At the G0W0@r2SCAN + r2SCAN+rVV10 relaxation energies level, Rh on Mo's site in 2H-MoTe2 (space group P63/mmc) (remark: less sure for a partly filled d or f shell; not converged with the cell's size; not checked against measurements) shows a charge-state transition level (+1/0) referenced to the VBM of 0.38 eV.
At the RPBE level, Ni diffusion along the Cu(111)/β-Si3N4(0001) coincidence interface (matched at 9:1 surface cells, rotated by 0°, Si3N4 strained by -0.3% and -0.3%) (remark: the same calculation in r2SCAN missed its lab check; an idealized interface) shows a migration energy of the substitutional nickel–copper vacancy complex along [-101] of 1.44 eV, a migration energy of the substitutional nickel–copper vacancy complex along [1-21] of 1.44 eV, a diffusion barrier of the Ni interstitial or interstitialcy along [-101] of 1.60 eV and a diffusion barrier of the Ni interstitial or interstitialcy along [1-21] of 1.60 eV.
According to HSE06 on r2SCAN geometries, a Zn atom (bonded to 4 O; 3.16 Å from the defect) at interstitial H (charge -1; as a hydroxyl; nearest metals Zn at 2.5 Å, Zn at 2.6 Å, Zn at 3.0 Å, Ga at 3.0 Å and Zn at 3.2 Å) in amorphous Ga-Zn-O with Ga:Zn = 1:1 (remark: such values missed their lab check; a learned potential made the glass; metals trap two of the electrons) has a ⁶⁷Zn NQCC (C_Q) of 25.3 MHz.
According to hybrid DFT (HSE06), a near-interfacial V_Si center in a Si3N4-on-Si(111) stack (7.0 Å into the Si from interface 1, at a site bonded to 4 Si) (remark: one site in one model; a nearby site is lower; a lower state of another sort isn't counted; not converged with the cell's size; this method missed its lab check) has an effective correlation energy U for defect charge q = -1 of 0.36 eV.
At the r2SCAN on HSE06 geometries level, gallium substituting for magnesium in rock-salt magnesia (charge 0, spin 1/2, about Oh symmetry, nucleus: O with 6 Mg at 2.10 to 2.11 Å, 4.71 Å from the atom with the most spin, mean of 24 alike) (remark: this charge is never the stable one; in a test radical the isotropic part was over 25% off the all-electron value) shows a ¹⁷O isotropic hyperfine coupling constant of -6.15 MHz and a uniaxial hyperfine constant b of the oxygen-17 nucleus (A∥ = a + 2b) of -0.22 MHz.
At the DFT (PBEsol) level, an α-In2Se3-type monolayer of Al2Se3 in its polar form (the polar form is taken with its fourfold metal below and sixfold above, in an applied vertical field D/ε0, positive upward, atoms held fixed, steps are vacuum above minus below, without the applied field's own drop) (remark: not checked against measurements) shows a potential step at an applied field of -2 V/nm of -3384.1 mV, a potential step at an applied field of -1 V/nm of -2585.6 mV, a potential step at an applied field of -0.4 V/nm of -2106.4 mV, a potential step at an applied field of 0 V/nm of -1786.6 mV, a potential step at an applied field of 0.4 V/nm of -1466.9 mV and a potential step at an applied field of 1 V/nm of -987.1 mV.
At the DFT (r2SCAN) level, Ge on Si's site next to a vacancy of C in 4H-SiC (space group P63mc) (4H polytype, charge -2, on the C site with 4 Si at 1.89 Å and the Si site with 4 C at 1.89 to 1.90 Å, atom: C with 3 Si at 1.86 to 1.88 Å and 1 Ge at 2.04 Å, 2.0 Å from the defect) shows a QTAIM atomic charge of C in the ground state of -2.47 e and a Δq_Bader(C) relative to the pristine bulk of 0.30 e.
At the DFT (r2SCAN) level, an O atom (bonded to 4 In; 2.58 Å from the defect) at interstitial H (charge +1; as a hydroxyl; nearest metals In at 2.5 Å, Ga at 2.5 Å, In at 2.6 Å, In at 2.7 Å and Zn at 2.8 Å) in amorphous oxide with a metal composition of In:Ga:Zn = 3:1:2 (remark: not checked against measurements; a learned potential made the glass; without the cell's charged background, about 0.2 eV higher per unit of positive charge; with the core hole its sign may differ) shows an initial-state oxygen 1s core-electron binding energy minus its mean value in the film without defects of -0.09 eV and a change in the atom's initial-state O 1s binding energy on introducing the defect of -0.06 eV.
At the r2SCAN+rVV10 level, gallium-doped Hf0.25Zr0.75O2, antipolar orthorhombic phase (Pbca), 12.5% of cation sites doped, 3.12% of oxygen sites vacant as compensation (stress-free, one quasi-random Zr21Hf7Ga4O62 cell) shows a volume per cation site of 33.01 Å³.
At the r2SCAN on HSE06 geometries level, a complex of tungsten substituting for hafnium and zirconium substituting for hafnium in monoclinic hafnium dioxide (space group #14) (charge 0, spin 1, about C1 symmetry, nucleus: Hf with 7 O at 2.05 to 2.24 Å, 3.42 Å from the atom with the most spin) shows a ∫(ρ↑ − ρ↓) dV over the atom's Voronoi cell of 0.005 electrons.
At the DD-RSH-CAM level, Sb on Cd's site in zinc-blende CdTe (space group F-43m) (remark: spin-orbit coupling matters here, and is left out; a lower state may be missing) shows a charge-state transition level (+1/0) referenced to the VBM of 1.53 eV and a charge-state transition level (+1/0) under the CBM of 0.43 eV.
At the r2SCAN molecular dynamics level, a recoiling Ga atom in InGaAs2 (CuAu-ordered zinc blende structure, bonded to 4 As, 144-atom cell at 0 K, kicked about 3° off [100], 51° from pointing at a bonded neighbour, on a line that passes 1.9 Å from the As atom 4.5 Å ahead) shows a greatest distance of the primary recoil atom from its original site for an initial kinetic energy of 17.2 eV of 5.90 Å.
At the ωB97M-V//ωB97X-D3(BJ) level, the gas-phase silylation Ni(CH2CHCH2)Cp + SiH4 → Ni(SiH3)Cp + CH3CHCH2 (remark: not checked against measurements) shows a Gibbs free energy of reaction at 200 °C and 1 bar of 29.2 kJ/mol, a Gibbs free energy of reaction at 300 °C and 1 bar of 22.5 kJ/mol and a Gibbs free energy of reaction at 400 °C and 1 bar of 15.9 kJ/mol.
According to rev-vdW-DF2, inward hopping of B atoms at the RhAl(110) surface with Al/Rh termination (1.3 B atoms/nm², from its most stable site on the surface to that up to 2.15 Å deep) (remark: not checked against measurements; run without spin, though it may be magnetic) has an overall electronic energy barrier (w/o ZPVE) of 0.92 eV, a barrier zero-point correction ΔZPE of 0 eV and a kinetic prefactor (300 °C) of 4.8e+12 s⁻¹.
According to DFT (r2SCAN), diffusion of the interstitial N along the coincidence interface of tetragonal MoSi2(110) with Ti-terminated TiN(111) (matched at 4:9 surface cells, rotated by 0.1°, TiN strained by 0.9% and 0.6%) (remark: this method missed its lab check; an idealized interface) has a migration energy along [-111] of 1.96 eV, an in-plane diffusion barrier normal to [-111] of 1.96 eV, a migration barrier along the easiest direction, referenced to bulk of 1.00 eV and a migration barrier in the easiest direction minus the bulk's, plus the segregation energy of -2.81 eV.
At the DFT (PBEsol) level, wurtzite-type GaN with zinc substituted on 8.33% and zirconium on 8.33% of the cation sites ((0001) film at 0% biaxial strain, one quasi-random Ga40Zn4Zr4N48 cell, uniform polarization reversal through the layered hexagonal structure) (remark: not checked against measurements) shows an energy barrier for polarization reversal of 423.5 meV per formula unit, a ΔE(reversed − initial), same dopant site occupancy of -0.1 meV per formula unit and a ferroelectric polarization P_s along c, half of the total reversal 2P_s of 126.6 μC/cm2.